Calculated properties

- indium gallium oxide (amorphous, 1 In per 5 Ga), O atom (bonded to 3 Ga at 1.85 to 1.90 Å) (the highest in coupling of 3 such), pristine, quenched model 7: r2SCAN meta-GGA (remark: such values missed their lab check; a learned potential made the glass) NQCC C_Q for ¹⁷O 6.21 MHz, quadrupole asymmetry parameter η 0.09
- amorphous Ga2O3, O atom (bonded to 3 Ga at 1.82 to 1.91 Å), pristine, quenched model 6: r2SCAN meta-GGA (remark: such values missed their lab check; a learned potential made the glass) NQCC C_Q for ¹⁷O 5.43 MHz, quadrupole asymmetry parameter η 0.51
- indium zinc oxide (amorphous, 1 In per 5 Zn), O atom (of a hydroxyl; neighbours Zn at 2.01 Å (which has 4 O), Zn at 2.10 Å (5 O), Zn at 2.11 Å (4 O); H at 0.974 Å; 0.97 Å from the defect) at interstitial H (charge -1; as a hydroxyl; nearest metals Zn at 2.4 Å, Zn at 2.4 Å, Zn at 2.6 Å, Zn at 2.8 Å and In at 2.9 Å): HSE06 on r²SCAN geometries (remark: such values missed their lab check; a learned potential made the glass; it may ionize in a larger cell; metals trap two of the electrons, and in HSE06 such forms are almost never as stable as charge +1) NQCC C_Q for ¹⁷O -5.99 MHz, quadrupole asymmetry parameter η 0.44
- amorphous In-Ga-Zn oxide (In:Ga:Zn = 10:1:1), O atom (bonded to 4 In at 2.12 to 2.20 Å), defect-free, quenched sample 7: HSE06 on r²SCAN geometries (remark: such values missed their lab check; a learned potential made the glass; the sign means little, as η is near 1) NQCC C_Q for ¹⁷O 1.65 MHz
- InGaZnO4 (amorphous, quench rate = 3 K/ps), O atom (bonded to 2 In and 1 Zn; 3.92 Å from the defect) at an O vacancy with one H 3.6 Å away (charge -1; as H on metal; the missing O was bonded to 2 In and 1 Zn; the metals nearest to the vacant site are Zn at 1.4 Å, Ga at 1.5 Å, In at 2.4 Å, Zn at 2.9 Å and Zn at 3.5 Å): HSE06 on r²SCAN geometries (remark: such values missed their lab check; a learned potential made the glass; metals trap two of the electrons, and in HSE06 such forms are almost never as stable as charge +1) NQCC C_Q for ¹⁷O 4.87 MHz
- gallium zinc oxide (amorphous, 5 Ga per 1 Zn), O atom (bonded to 3 Ga; 3.14 Å from the defect) at an O vacancy with two H 2.7 and 4.2 Å away (charge +2; as one H on metal and a hydroxyl; the missing O was bonded to 3 Ga; the metals nearest to the vacant site are Ga at 2.0 Å, Ga at 2.1 Å, Ga at 2.4 Å, Ga at 2.8 Å and Ga at 3.4 Å): r2SCAN meta-GGA (remark: such values missed their lab check; a learned potential made the glass) NQCC C_Q for ¹⁷O 4.39 MHz, quadrupole asymmetry parameter η 0.59
- amorphous In2O3, O atom (bonded to 3 In at 2.05 to 2.10 Å), pristine, quenched model 5: HSE06 on r²SCAN geometries (remark: such values missed their lab check; a learned potential made the glass; the sign means little, as η is near 1) NQCC C_Q for ¹⁷O 3.58 MHz
- amorphous In-Ga-Zn oxide (In:Ga:Zn = 3:2:1), O atom (bonded to 2 Ga and 1 Zn; 2.56 Å from the defect) at interstitial H (charge -1; as a hydroxyl; nearest metals Zn at 2.4 Å, Ga at 2.4 Å, Ga at 2.5 Å, Ga at 2.7 Å and In at 2.9 Å): r2SCAN meta-GGA (remark: such values missed their lab check; a learned potential made the glass; metals trap two of the electrons, and in HSE06 such forms are almost never as stable as charge +1; includes a lasting rearrangement of the glass) NQCC C_Q for ¹⁷O 5.80 MHz, quadrupole asymmetry parameter η 0.42
- amorphous In-Ga oxide (In:Ga = 1:1), O atom (bonded to 2 In and 2 Ga at 1.84 to 2.57 Å), defect-free, quenched sample 8: r2SCAN meta-GGA (remark: such values missed their lab check; a learned potential made the glass) NQCC C_Q for ¹⁷O 3.70 MHz, quadrupole asymmetry parameter η 0.51
- indium zinc oxide (amorphous, 5 In per 1 Zn), O atom (bonded to 3 In and 1 Zn; 3.42 Å from the defect) at an O vacancy (charge 0; the missing O was bonded to 3 In; nearest metals In at 1.6 Å, In at 1.7 Å, In at 2.0 Å and In at 3.8 Å): r2SCAN meta-GGA (remark: such values missed their lab check; a learned potential made the glass) NQCC C_Q for ¹⁷O 2.18 MHz, quadrupole asymmetry parameter η 0.55
- indium gallium oxide (amorphous, 2 In per 1 Ga), O atom (bonded to 4 In; 3.80 Å from the defect) at an O vacancy (charge +2; the missing O was bonded to 2 In and 2 Ga; nearest metals Ga at 2.3 Å, Ga at 2.3 Å, In at 2.4 Å, In at 2.4 Å and In at 3.6 Å): HSE06 on r²SCAN geometries (remark: such values missed their lab check; a learned potential made the glass; the sign means little, as η is near 1) NQCC C_Q for ¹⁷O 1.95 MHz
- amorphous InGaZnO_x (In/Ga/Zn molar ratio 2/1/1), O atom (bonded to 1 In, 1 Ga and 1 Zn at 1.85 to 2.21 Å), pristine, quenched model 8: HSE06 on r²SCAN geometries (remark: such values missed their lab check; a learned potential made the glass) NQCC C_Q for ¹⁷O 2.32 MHz